AlCoLa2O6 (R-3)
functional: DFT-PBEsol
m_h* (harmonic average over directions): 3.200 m_e
modulus of rigidity (Hill average): 59.91 GPa
Young's modulus E in the Hill approximation: 163.3 GPa
C11: 277.6 GPa
C12: 177.5 GPa

SiO2 (Fd-3m)
functional: DFT (LDA)
calculated energy band gap: 5.32 eV
observed: SiO2 (amorphous, fused silica): band gap = 8.9 eV

CaScSb (P4/nmm), neutral Sb interstitial, 24-atom cell
functional: DFT-r2SCAN
maximum atomic displacement in the host lattice: 1.321 Å

HfPdSi (P21/m), (010) surface, 3.9 Å film
functional: DFT-r2SCAN
surface formation energy: 2.15 J m-2

Fe3Sr2BaO9 (P-3m1)
functional: DFT-HSE06
density of electronic states g(E) within roughly 0.4 eV on either side of the Fermi level: 0.086 states/eV per atom
spin polarization near E_F: 97.66 %
max. atomic spin moment m_s: 3.673 Bohr magnetons
energy of mixing ΔE_mix (reference states: BaFeO3 and SrFeO3, both in space group Pm-3m): 5.734 meV per atom

silver aluminium sulfide (AgAlS2) (Pna2_1), (100) surface plane, 9.9 Å thick film
functional: DFT-PBEsol
surface formation energy: 0.49 J m-2

CoWZrSi2 (I-4m2)
functional: HSEsol
density of electronic states g(E) within roughly 0.4 eV on either side of the Fermi level: 0.366 states/eV per atom
spin polarization near E_F: 0.11 %
max. atomic spin moment m_s: 1.937 Bohr magnetons

HgRh3La2 (R-3m)
functional: optB88-vdW
density of electronic states g(E) within roughly 0.4 eV on either side of the Fermi level: 0.647 states/eV per atom

AlCdZnAgS4 (I-4)
functional: PET-OMat-S (machine-learned potential)
modulus of rigidity (Hill average): 23.41 GPa
Young's modulus E in the Hill approximation: 62.44 GPa
largest normal-mode wavenumber at the simulation cell's Brillouin-zone center: 412.2 cm⁻¹
energy of mixing ΔE_mix (reference states: AgZn2AlS4 and AgCd2AlS4, both in space group I-42m): -1.663 meV per atom
polycrystalline Poisson's ratio ν (Hill average): 0.333
speed of sound (longitudinal, polycrystalline): 4.776 km s⁻¹

IrRu3 (P6_3/mmc), nickel dopant on a ruthenium site, 1 out of 18
functional: GAM
remark: doubtful: it includes the strain energy of another functional's geometry
ΔE_sub: 0.55 eV

Zr4GeC2As(11-20) surface (P-6m2), 6.7 Å thick film
functional: HSE03
calculated energy band gap: 0.00 eV

Cs2TaSBr5 (I4mm)
functional: CAM-B3LYP
calculated widest DOS gap near the Fermi level E_F: 5.819 eV
calculated HOMO-LUMO gap: 5.819 eV

SrCaGe (F-43m), (110) surface, 5.2 Å film
functional: DFT-r2SCAN
surface formation energy: 0.61 J m-2

Ag2CaGeF8(010) surface (Cmmm), 7.6 Å thick film
functional: DFT-HSE06
E_vac − E_VBM: 7.75 eV

NiAg2Cu5 (Pmmm), neutral C interstitial, 32-atom cell, from the pure elements
functional: DFT-HSE06
remark: doubtful: it includes the strain energy of another functional's geometry
ΔE_f: 1.57 eV

Au4AgSn, (010) film, about 13 Å thick (on the ordered crystal's own axes)
functional: sX-LDA
calculated energy band gap: 0.00 eV

L11 PtCu (R-3m), Fe substituting for Cu, 1 in 16
functional: TASK
density of electronic states g(E) within roughly 0.4 eV on either side of the Fermi level: 0.460 states/eV per atom
spin polarization near E_F: -12.84 %
total spin moment m_s of the cell: 4.152 Bohr magnetons
max. atomic spin moment m_s: 3.608 Bohr magnetons

In3P2Sb(110) surface (Cmc2_1), 12.7 Å thick film
functional: HISS+SOC
E_vac − E_VBM: 5.52 eV

NiCo2Fe (P4mm)
functional: PET-OMat-S (machine-learned potential)
C44: 112.2 GPa
polycrystalline Poisson's ratio ν (Hill average): 0.291
speed of sound (longitudinal, polycrystalline): 5.576 km s⁻¹
transverse wave speed c_T in a polycrystalline solid: 3.029 km s⁻¹
Debye temperature from elastic constants: 452.0 K

GaInSe3 (C2/m), two-dimensional crystal, 2L
functional: PBEsol+D3(BJ)
calculated direct band gap: 0.926 eV

Cd2Mg2Se3Te (Cm), neutral selenium vacancy (next to 3 Cd and 1 Mg), 32-atom simulation cell
functional: B3LYP
calculated widest DOS gap near the Fermi level E_F: 2.377 eV
calculated HOMO-LUMO gap: 2.377 eV

NiBiTe (P3m1)
functional: r²SCAN-L
remark: doubtful: it includes the strain energy of another functional's geometry
ΔE_f: -0.16 eV/atom

Ni2Pt3Co(100) surface (C2/m), 19.4 Å thick film
functional: DFT-r2SCAN
avg. NN distance r_NN: 2.595 Å
vertical distance between the film's topmost and bottommost nuclei: 17.37 Å
min. internuclear distance: 2.580 Å

TaO2I (Cmcm)
functional: TASK
m_h* (harmonic average over directions): 0.873 m_e

NbCoGe2(100) surface (P4/nmm), 12.9 Å thick film
functional: DFT-r2SCAN
density of electronic states g(E) within roughly 0.2 eV on either side of the Fermi level: 0.529 states/eV per atom

NaO (Immm), (100) surface, 12.5 Å film
functional: vdW-DF-C09
E_vac − E_CBM: 1.57 eV

Zr2ScMgC (P4/mmm), manganese dopant on a magnesium site, 1 out of 8
functional: HISS
density of electronic states g(E) within roughly 0.4 eV on either side of the Fermi level: 0.358 states/eV per atom
spin polarization near E_F: -3.68 %
total spin moment m_s of the cell: 3.742 Bohr magnetons
max. atomic spin moment m_s: 4.755 Bohr magnetons

PtNbSi(110) surface (Pnma), 6.6 Å thick film
functional: DFT-HSE06
remark: doubtful: it includes the strain energy of another functional's geometry
surface formation energy: 2.41 J m-2

ZnHg2Te3(100) surface (I-4m2), 6.7 Å thick film
functional: DFT-HSE06
E_vac − E_VBM: 5.38 eV

Mo2Ta4C5 (C2)
functional: DFT (LDA)
density of electronic states g(E) within roughly 0.4 eV on either side of the Fermi level: 0.395 states/eV per atom

La6SbTe3S2 (C2/m)
functional: DFT-PBEsol
volume: 29.9 Å³/atom

Tl3SeF (P2_1/m)
functional: DFT-PBEsol
volume: 27.0 Å³/atom